Computed values

Formula & Symmetry & Theory & Remark & Heat of formation [eV atom⁻¹] \\
\hline
WPtCuZn & F4̄3m & DFT (PBEsol) & - & 0.11 \\
Sc₂GeTe & P6₃/mmc & DFT-LDA & doubtful: it includes the strain energy of another functional's geometry & -1.12 \\